Calculated properties

| Compound | Space group | Method | Result |
|---|---|---|---|
| 3R-AgNiO2 | R-3m | r2SCAN | mass density 7.29 g cm⁻³; energy relative to competing phases -43 meV/atom; cohesive energy (E_coh) 4.11 eV per atom; electronic density of states at the Fermi level N(EF) 0.41 per eV per atom |
| Cu3MgV4O14 | P1 | derived from displacements and Berry phases for the dielectric response (r2SCAN+U) | lowest polar phonon frequency 86 cm⁻¹ |
| AlSbCl8 | Cmcm | HSE06 | theoretical minimum direct energy gap 2.52 eV; theoretical fundamental gap including spin–orbit effects 2.52 eV |
| stannite-type Cu2ZnSiTe4 | - | r2SCAN's bands fitted to HSE06's (with spin-orbit coupling) | HSE06+SOC band gap of the bands used 0.84 eV |
| ordered ZnSiSb0.5As1.5 | C2, monoclinic | r2SCAN+rVV10 | bulk modulus B 73 GPa |
| Ca2Sb2O7 (calcium pyroantimonate) | Imma, orthorhombic | r2SCAN | shear elastic modulus 96 GPa; Young's modulus E 240 GPa |
| SmPdGe | Pnma, orthorhombic | isotropic Eliashberg theory in r2SCAN | isotropic Eliashberg Tc (r2SCAN) 2.8 K |
| (10-12)-oriented SrAl(BO3)F2 surface | P-62c, hexagonal | r2SCAN | surface energy 0.78 J/m2 |